Q: What does DFT-r2SCAN give for an O vacancy (charge +2) in amorphous In-Ga oxide (In:Ga = 1:5) (remark: not checked against measurements; a learned potential made the glass; without the cell's charged background, about 0.2 eV higher per unit of positive charge; with the core hole its sign may differ; some sites aren't minima in HSE06; most sites include a lasting rearrangement of the glass)?
A: The initial-state O 1s core-electron binding energy shift (ΔCEBE) from the same atoms in the defect-free host, averaged over O within 4 Å of the defect, mean of 38 sites sampled is 0.18 eV, the initial-state ΔEB(O 1s) (mean for the defect's O neighbors within 4 Å, referenced to the same atoms in the defect-free cell, lowest of 38 sites) is -0.39 eV and the defect-induced change in the average initial-state 1s binding energy of the same oxygen atoms within 4 Å of the defect (maximum across 38 sites) is 0.49 eV.

Task: estimate the HSE06 ΔSCF result for an O atom (bonded to 2 Al at 1.77 to 1.79 Å and 1 In at 2.09 Å; bonded to the added In; 0.1 Å into the amorphous Al2O3 from the interface) at In on Al's site (charge 0; 0.9 Å into the amorphous Al2O3 from the interface) in a stack of amorphous Al2O3 on amorphous InGaZn4O7 (remark: atoms' shifts narrowly missed their lab check; one small model of the interface).
Answer: O 1s BE shift (reference: mean peak position inside the amorphous Al2O3, defect absent) 0.66 eV